Computed values

Task: estimate the MACE-MPA-0 (machine-learned potential) result for the Nb-Au-Ag compound NbAu₄Ag (space group P4/mmm).
Answer: heat of formation -0.1 eV per atom

Q: What does DFT-r2SCAN give for S_Te in ordered CdSe₀.₅Te₀.₅ (space group P3m1) (site fraction 1/9)?
A: The a-axis length is 4.460 Å, the c is 7.291 Å, the average of the 4 shortest interatomic distances from the doping site is 2.571 Å and the per-atom volume change ΔV/V0 is -1.833 %.

Q: What does r²SCAN+rVV10 give for Bi_Se in B4 MgSe (site fraction 1/36) (remark: doubtful: it includes the strain energy of another functional's geometry)?
A: The substitutional energy is 4.2 eV.

Task: estimate the DFT-r2SCAN result for v_F⁰ in silver copper fluoride (AgCuF₆) (space group P312) (simulation box of 24 atoms).
Answer: calculated highest occupied to lowest unoccupied eigenvalue gap 0.000 eV